First-principles data

formula & case & method & remark & log10 k (k in s⁻¹) at 200 °C & log10 k (k in s⁻¹) at 300 °C & log10 k (k in s⁻¹) at 400 °C \\
\hline
B diffusion into the Mo(111) surface & 1.9 B atoms/nm², from its most stable site on the surface to that up to 2.15 Å deep & r2SCAN+rVV10 + harmonic transition-state theory on rescaled rev-vdW-DF2 geometries and vibrations & not checked against measurements; a whole plane shifted sideways, so it may depend on the slab's size & -16.4 & -11.5 & -8.0 \\
N diffusion into the Ru(10-11) surface & 1.5 N atoms/nm², from its most stable site on the surface to that up to 2.15 Å deep & BEEF-vdW + harmonic transition-state theory on rescaled rev-vdW-DF2 geometries and vibrations & the same calculation in rev-vdW-DF2 missed its lab check & -10.1 & -6.2 & -3.4 \\
inward diffusion of B at the W(110) surface & 1.8 B atoms/nm², from its most stable site on the surface to that up to 2.15 Å deep & RPBE + harmonic transition-state theory on rescaled rev-vdW-DF2 geometries and vibrations & not checked against measurements; a lower route may have been missed & -14.5 & -9.7 & -6.4 \\